Simulation summary

We ran r²SCAN on the 99Ru Mössbauer effect in K₂RuO₄ (Pnma) and found that its isomer shift against Ru metal (Ru) is 0.47 mm/s, its quadrupole coupling (Ru) is 0.04 mm/s, its field gradient Vzz (Ru) is 0.53 ×10²¹ V/m² and its field gradient's asymmetry (Ru) is 0.48. When MgGaF₅ (Immm) is calculated with r²SCAN, the shear modulus is 34.9 GPa, the Young's modulus is 94.1 GPa, the Poisson ratio is 0.35, the density is 3.66 g/cm³, the hydrostatic bulk modulus is 99.5 GPa and the universal anisotropy index is 11. We ran r²SCAN on Pd₅InSi (P4/mmm) and found that its mean Bader basin volume (Pd) is 16.9 Å³, its mean Bader basin volume (In) is 14.8 Å³ and its mean Bader basin volume (Si) is 10.0 Å³. We ran r²SCAN on Sc₃Cu₄Sn₂Si₂ (Immm) and found that its field gradient Vzz (Si) is 2.50 ×10²¹ V/m² and its field gradient's asymmetry (Si) is 0.25.